First-principles data

BaIn$_{2}$Se$_{2}$S$_{2}$ (space group Cccm, No. 66), evaluated at temperature T = 600 K | r2SCAN+rVV10 | cutoff frequency for 50% of the phonon heat transport in 100 nm grains: 35 cm-1 | cutoff frequency for 90% of the phonon heat transport in 100 nm grains: 108 cm-1